Simulation summary

[PBE] trigonal Au₂Cu (P-3m1), (0001) facet, film 20.1 angstroms in thickness: electronic density of states near the Fermi level (within about 0.2 eV) = 0.290 states/eV per atom
[PBEsol] trigonal SrMn₂P₂ (P-3m1), (11-20) facet, film 3.8 angstroms in thickness: electronic density of states near the Fermi level (within about 0.2 eV) = 0.662 states/eV per atom, spin polarization ratio near the Fermi energy = -12.25 %, maximum site-projected spin moment = 2.833 μB
[PBEsol] Li2MnCoAs2 (P-4m2), (001) surface, 6.2 Å film (remark: doubtful): electronic density of states near the Fermi level (within about 0.2 eV) = 0.555 states/eV per atom, spin polarization ratio near the Fermi energy = -18.29 %, maximum site-projected spin moment = 2.353 μB
[PW91] tetragonal Co₂HfSi₂ (I4/mmm), (100) facet, film 7.4 angstroms in thickness: electronic density of states near the Fermi level (within about 0.2 eV) = 0.969 states/eV per atom
[LDA] Pd2Au3Ag (C2/m), (100) surface, 6.9 Å film (remark: doubtful): electronic density of states near the Fermi level (within about 0.2 eV) = 0.443 states/eV per atom
[PBE+D3(BJ)] NbSnS2Se2 (Pm), sheet, 3 layers: electronic density of states near the Fermi level (within about 0.2 eV) = 0.397 states/eV per atom
[PBE] Ca2AgZn (Amm2), (010) surface, 8.1 Å film: electronic density of states near the Fermi level (within about 0.2 eV) = 0.694 states/eV per atom
[optB88-vdW] 1T-PtSe₂ (P-3m1): electronic density of states near the Fermi level (within about 0.2 eV) = 0.247 states/eV per atom
[rev-vdW-DF2] monoclinic HfNbS₄ (P2/m): electronic density of states near the Fermi level (within about 0.2 eV) = 0.398 states/eV per atom, modulus of rigidity (Hill average) = 33.24 GPa, polycrystalline Young's modulus (Hill) = 80.56 GPa, Poisson's ratio (Hill) = 0.212
[PBE] trigonal WMo₂ (P-3m1), (10-10) facet, film 11.5 angstroms in thickness: electronic density of states near the Fermi level (within about 0.2 eV) = 0.677 states/eV per atom
[LDA (VWN)] rhombohedral Bi₃Se₄ (R-3m), freestanding sheet, layer count 1: electronic density of states near the Fermi level (within about 0.2 eV) = 0.325 states/eV per atom
[vdW-DF2] orthorhombic NbMoSe₄ (Pmmn), freestanding sheet, 4-layer slab: electronic density of states near the Fermi level (within about 0.2 eV) = 0.626 states/eV per atom